Calculated properties

At the r²SCAN level, glassy strontium silicon aluminum oxynitride (Si/(Sr+Si+Al) = 0.37, Al/(Sr+Si+Al) = 0.21, N/(N+O) = 0.37) (remark: a learned potential made the glass) shows a formation energy per atom of -2.402 eV/atom. At the r2SCAN+rVV10 level, glassy silicon-nitrogen-hydrogen (43 at.% Si, 21 at.% N and 36 at.% H, ρ = 2.066 g/cm³) (remark: a learned potential made the glass) shows a pressure (p) of 1.5 GPa. At the r2SCAN+rVV10 level, glassy Te0.48Ge0.35As0.17 (remark: a learned potential made the glass; this method failed its lab check; its conductivities tend to be low) shows an Allen–Feldman thermal conductivity κ_AF at T = 600 K of 0.150 W/m-K. At the r2SCAN+rVV10 level, glassy InGaSnOx (In:Ga:Sn = 78:17:5) (remark: a learned potential made the glass) shows an isochoric specific heat capacity from harmonic phonons at 500 K of 0.434 J/g·K and an isochoric specific heat capacity from harmonic phonons at 600 K of 0.447 J/g·K. At the r2SCAN+rVV10 level, glassy Si0.55Al0.34Mg0.11O1.72 (remark: a learned potential made the glass; this method failed its lab check; its conductivities tend to be low) shows an Allen–Feldman thermal conductivity κ_AF at T = 600 K of 1.19 W/m-K. At the r²SCAN level, Bi on the Hf site in glassy O-Hf-Si (16.7 at.% Hf and 16.7 at.% Si, balance O) (averaged over sites, E_F = E_VBM, chemical potentials from rhombohedral Bi and hcp Hf) (remark: the same calculation in HSE06 failed its lab check; a learned potential made the glass) shows a ΔH_f of the defect, charge state +1 of 7.79 eV, a ΔH_f of the defect, charge state 0 of 8.43 eV, a ΔH_f of the defect, charge state -1 of 8.94 eV and a ΔH_f of the defect, charge state -2 of 13.28 eV. At the r2SCAN+rVV10 level, glassy silicon calcium boron yttrium oxynitride (Ca/(Si+Ca+B+Y) = 0.27, B/(Si+Ca+B+Y) = 0.14, Y/(Si+Ca+B+Y) = 0.09, N/(N+O) = 0.39) (remark: a learned potential made the glass) shows a high-frequency dielectric constant ε_∞ of 3.23 and an ε(0) of 9.83. According to HSE, Br on the O site in glassy O-Zr (33.3 at.% Zr, balance O) (remark: this method failed its lab check; a learned potential made the glass) has a site-to-site standard deviation of the ε(+1/0) transition level relative to the valence band maximum of 0.30 eV and a site-to-site standard deviation of the ε(0/-1) transition level relative to the valence band maximum of 0.49 eV. According to r2SCAN+rVV10, amorphous Al51Si49 oxynitride with 43% N (remark: a learned potential made the glass) has an average Born effective charge of Al of 2.75 e, an average Born effective charge of N of -2.23 e, an average Born effective charge of O of -1.91 e and an average Born effective charge of Si of 3.17 e. According to r2SCAN+rVV10, glassy B0.42Al0.39Ba0.19O1.41 (remark: a learned potential made the glass) has a high-frequency dielectric constant ε_∞ of 2.55 and an ε(0) of 7.77. At the r2SCAN+rVV10 level, glassy Nb0.39Hf0.33Zr0.28O2.2 (remark: a learned potential made the glass) shows an isochoric specific heat capacity from harmonic phonons at 100 K of 0.154 J/g·K, an isochoric specific heat capacity from harmonic phonons at 150 K of 0.235 J/g·K, an isochoric specific heat capacity from harmonic phonons at 200 K of 0.299 J/g·K, an isochoric specific heat capacity from harmonic phonons at 250 K of 0.347 J/g·K, an isochoric specific heat capacity from harmonic phonons at room temperature of 0.382 J/g·K and an isochoric specific heat capacity from harmonic phonons at 400 K of 0.427 J/g·K. At the r2SCAN+rVV10 level, glassy zirconium hafnium oxide (Hf/(Zr+Hf) = 0.44) (remark: a learned potential made the glass) shows a high-frequency dielectric constant ε_∞ of 4.66 and an ε(0) of 23.7. At the r²SCAN level, glassy Zn0.67Ga0.17Hf0.16O1.25 (remark: a learned potential made the glass) shows an ε_s of 13.181. According to r²SCAN, glassy Sn0.52Zn0.35W0.13O1.78 (remark: a learned potential made the glass) has an ε_s of 15.813. At the r2SCAN+rVV10 level, glassy Al0.51Ti0.36Hf0.13O1.75 (remark: a learned potential made the glass) shows a ρ of 4.401 g/cm³, a modulus of elasticity in tension of 135.421 GPa, a mean coordination of the cations of 5.255, a mean nearest-neighbour bond distance of 1.909 Å and a formation energy per atom of -3.310 eV/atom. At the r²SCAN level, melt-quenched amorphous Fe0.7B0.18P0.07Ta0.05 (remark: a learned potential made the glass) shows an isochoric specific heat capacity from harmonic phonons at 100 K of 0.208 J/g·K, an isochoric specific heat capacity from harmonic phonons at 150 K of 0.298 J/g·K, an isochoric specific heat capacity from harmonic phonons at 200 K of 0.353 J/g·K, an isochoric specific heat capacity from harmonic phonons at 250 K of 0.388 J/g·K, an isochoric specific heat capacity from harmonic phonons at room temperature of 0.410 J/g·K and an isochoric specific heat capacity from harmonic phonons at 400 K of 0.436 J/g·K.